According to r2SCAN on HSE06 geometries, Co incorporated on the In sublattice (Co_In) in bixbyite indium oxide (space group Ia-3) (charge 0, spin 2, on the In site with 6 O at a mean 2.18 Å, about S6 symmetry, nucleus: In with 6 O at 2.17 to 2.19 Å, 5.07 Å from the atom with the most spin, mean of 6 alike) (remark: the isotropic part lacks core polarization) has an indium-115 isotropic HFC constant of -1.17 MHz and an anisotropic ¹¹⁵In hyperfine interaction constant b (A∥ = a + 2b) of 0.10 MHz. At the r2SCAN on HSE06 geometries level, a defect pair of a Zn vacancy defect and Sn incorporated on the Ga sublattice (Vac_Zn–Sn_Ga) in InGaZnO4 (IGZO) (space group P2/m) (Ga and Zn ordered in rows, charge 0, spin 1/2, about C1 symmetry, nucleus: In with 6 O at 2.13 to 2.22 Å, 2.22 Å from the atom with the most spin, the lower in isotropic coupling's size of 2 such) (remark: this charge is never the stable one; the isotropic part lacks core polarization) shows an indium-115 isotropic HFC constant of -170 MHz and an anisotropic ¹¹⁵In hyperfine interaction constant b (A∥ = a + 2b) of 1.18 MHz.